DFT (r2SCAN) gives Ti5Fe6Al [Immm, orthorhombic] an imaginary dielectric function ε2 (interband only) at 3 eV of 30 and an imaginary dielectric function ε2 (interband only) at 5 eV of 9.7.

r2SCAN+rVV10 predicts that Y6SiTe5 [C2/m, monoclinic] has an imaginary dielectric function ε2 (interband only) at 0.5 eV of 34, an imaginary dielectric function ε2 (interband only) at 0.75 eV of 20, an imaginary dielectric function ε2 (interband only) at 1 eV of 15, an imaginary dielectric function ε2 (interband only) at 1.25 eV of 6.5, an imaginary dielectric function ε2 (interband only) at 1.5 eV of 4.0 and an imaginary dielectric function ε2 (interband only) at 2 eV of 4.6.

DFT (r2SCAN) predicts that ZnAl [R-3m, rhombohedral] has an imaginary dielectric function ε2 (interband only) at 3 eV of 11 and an imaginary dielectric function ε2 (interband only) at 5 eV of 1.5.

DFT (r2SCAN) predicts that MgIrGa5 [P4/mmm, tetragonal] has an imaginary dielectric function ε2 (interband only) at 0.5 eV of 49, an imaginary dielectric function ε2 (interband only) at 0.75 eV of 38, an imaginary dielectric function ε2 (interband only) at 1 eV of 39, an imaginary dielectric function ε2 (interband only) at 1.25 eV of 41, an imaginary dielectric function ε2 (interband only) at 1.5 eV of 41 and an imaginary dielectric function ε2 (interband only) at 2 eV of 34.

DFT (r2SCAN) gives ordered Hf0.5Ti0.5Pd [P4/mmm, tetragonal] an imaginary dielectric function ε2 (interband only) at 0.5 eV of 95, an imaginary dielectric function ε2 (interband only) at 0.75 eV of 57, an imaginary dielectric function ε2 (interband only) at 1 eV of 34, an imaginary dielectric function ε2 (interband only) at 1.25 eV of 28, an imaginary dielectric function ε2 (interband only) at 1.5 eV of 24 and an imaginary dielectric function ε2 (interband only) at 2 eV of 13.

DFT (r2SCAN) gives Sc4Pd3Au [R-3m, rhombohedral] an imaginary dielectric function ε2 (interband only) at 0.5 eV of 30, an imaginary dielectric function ε2 (interband only) at 0.75 eV of 9.1, an imaginary dielectric function ε2 (interband only) at 1 eV of 9.4, an imaginary dielectric function ε2 (interband only) at 1.25 eV of 9.1, an imaginary dielectric function ε2 (interband only) at 1.5 eV of 6.4 and an imaginary dielectric function ε2 (interband only) at 2 eV of 4.6.

DFT (r2SCAN) gives BaGaSi [P63/mmc, hexagonal] an imaginary dielectric function ε2 (interband only) at 3 eV of 11 and an imaginary dielectric function ε2 (interband only) at 5 eV of 7.4.

DFT (r2SCAN) gives SrPdSi2 [Cmcm, orthorhombic] an imaginary dielectric function ε2 (interband only) at 0.5 eV of 39, an imaginary dielectric function ε2 (interband only) at 0.75 eV of 32, an imaginary dielectric function ε2 (interband only) at 1 eV of 22, an imaginary dielectric function ε2 (interband only) at 1.25 eV of 14, an imaginary dielectric function ε2 (interband only) at 1.5 eV of 11 and an imaginary dielectric function ε2 (interband only) at 2 eV of 9.0.